DFT results

crystal, space group, method, "resistivity times mean free path, ρλ (in the basal plane) [10⁻¹⁶ Ω m²]", "resistivity times mean free path, ρλ (along c) [10⁻¹⁶ Ω m²]"
tetragonal HfZrMoZn, P4mm, DFT-r2SCAN, 8.642, 13.50